crystal & symmetry & case & method & result \\
\hline
Mg3Mo2F12 & P-421m & - & r2SCAN meta-GGA & magnetic moment 0.00 μB per atom \\
F1 I1 Pb1 S1 Sr1 & P4/nmm & - & optB86b-vdW & calculated smallest direct band-gap energy E$_{g}$,dir 1.32 eV \\
C1 K1 O2 Ti2 & P6$_{3}$/mmc & (0001) surface plane, sites: 1 & RPA, on RPBE's structures & E$_{ads}$(H) from the RPA -0.53 eV \\
beta-WB & Cmcm & (010) surface & r2SCAN meta-GGA & work function Φ 4.56 eV \\
Fe1 Ir5 La4 & C2/m & - & r2SCAN meta-GGA & E$_{form}$ -0.65 eV per atom \\
As2 Be1 Si1 & Pna2$_{1}$ & - & r²SCAN+rVV10 & magnetic moment 0.00 μB per atom \\
Al1 O6 Ta1 W1 & Cmmm & - & r²SCAN+rVV10 & compression modulus 266 GPa \\
Ba5 O13 P3 & P6$_{3}$/m & - & r2SCAN meta-GGA & magnetic moment 0.00 μB per atom \\